Computed values

When an isolated pair of neutral Al and Kr atoms (lowest electronic state found, relative to the separate atoms) is calculated with scalar-relativistic ωB97M-V (remark: not checked against measurements), the interaction energy at a separation of 1.1 Å is 69.26 eV, the interaction energy at a separation of 1.2 Å is 48.67 eV, the interaction energy at a separation of 1.3 Å is 33.98 eV, the interaction energy at a separation of 1.4 Å is 23.63 eV, the interaction energy at a separation of 1.5 Å is 16.45 eV and the interaction energy at a separation of 1.6 Å is 11.50 eV.
We ran scalar-relativistic PBE0 on the C–Pd pair (neutral atoms, isolated) (most stable electronic state found, E = 0 for the dissociated atoms) (remark: not checked against measurements) and found that its interaction energy at a separation of 0.45 Å is 770.2 eV, its interaction energy at a separation of 0.5 Å is 574.7 eV, its interaction energy at a separation of 0.6 Å is 325.7 eV, its interaction energy at a separation of 0.7 Å is 179.5 eV, its interaction energy at a separation of 0.8 Å is 98.45 eV and its interaction energy at a separation of 0.9 Å is 54.00 eV.
We ran scalar-relativistic PBE0 on the Mn–Xe pair (neutral atoms, isolated) (most stable electronic state found, E = 0 for the dissociated atoms) (remark: not checked against measurements) and found that its interaction energy at a separation of 0.3 Å is 8411.9 eV, its interaction energy at a separation of 0.35 Å is 5690.8 eV, its interaction energy at a separation of 0.4 Å is 3999.6 eV, its interaction energy at a separation of 0.45 Å is 2881.8 eV, its interaction energy at a separation of 0.5 Å is 2076.7 eV and its interaction energy at a separation of 0.6 Å is 1121.3 eV.
When the Sc–Zn pair (neutral atoms, isolated) (most stable electronic state found, E = 0 for the dissociated atoms) is calculated with scalar-relativistic PBE0 (remark: not checked against measurements), the interaction energy at a separation of 0.5 Å is 1132.0 eV, the interaction energy at a separation of 0.6 Å is 595.4 eV, the interaction energy at a separation of 0.7 Å is 339.9 eV, the interaction energy at a separation of 0.8 Å is 208.3 eV, the interaction energy at a separation of 0.9 Å is 133.2 eV and the interaction energy at a separation of 1 Å is 86.63 eV.